## AuLaGe (P63mc, #186)
r²SCAN results
calculated density: 9.45 g/cm3
formation energy with respect to competing phases: -44 meV per atom
cohesive energy per atom: 4.72 eV atom⁻¹
D(E_F): 0.20 per eV per atom

## blue gold (In2Au)
r2SCAN+rVV10 results
calculated density: 10.20 g/cm3
formation energy with respect to competing phases: -60 meV per atom
cohesive energy per atom: 3.33 eV atom⁻¹
D(E_F): 0.32 per eV per atom
lab value: density = 10.3 g/cm³

## Nb4PdSr23O32 (Cm, #8)
r²SCAN results
calculated density: 4.79 g/cm3
formation energy with respect to competing phases: 51 meV per atom
cohesive energy per atom: 5.66 eV atom⁻¹

## Ir7La (Fm-3m, #225)
r²SCAN results
calculated density: 19.67 g/cm3
formation energy with respect to competing phases: 285 meV per atom
cohesive energy per atom: 6.73 eV atom⁻¹
D(E_F): 0.65 per eV per atom

## Pd3SmTe4 (Pm-3n, #223)
r²SCAN results
calculated density: 7.68 g/cm3
formation energy with respect to competing phases: 115 meV per atom
D(E_F): 0.35 per eV per atom

## bcc Nb
r²SCAN results
calculated density: 8.57 g/cm3
formation energy with respect to competing phases: 0 meV per atom
cohesive energy per atom: 6.43 eV atom⁻¹
D(E_F): 1.42 per eV per atom
lab value: density = 8.57 g/cm³ (bc cubic, 293 K), cohesive energy = 173 kcal/mol, or 7.5 eV per atom (heat of atomisation)

## VIn8Bi8Sr7Ba8O48 (P1, #1)
PBEsol results
calculated density: 7.16 g/cm3
formation energy with respect to competing phases: 64 meV per atom
D(E_F): 0.09 per eV per atom

## Ag3PTe4 (P21, #4), no spin
r2SCAN+rVV10 results
calculated density: 6.22 g/cm3
cohesive energy per atom: 2.85 eV atom⁻¹